Calculated properties

Al5GaP4As2 [Cm]
functional: MACE-MPA-0 (machine-learned potential)
cell volume per atom: 22 Å3/atom

V2Ir3Al [P4/mmm], (110) slab, 3.9-Å-thick slab
functional: r2SCAN+SOC
density of states within about 0.2 eV of the Fermi energy: 1.058 states/eV per atom